Computed values

With PBEsol, we obtain for MgGa2SnO6 [R3] a static dielectric constant of 13.4.
With PBEsol+D3(BJ), we obtain for BaRaCaSO6 [F-43m] a static dielectric constant of 16.0.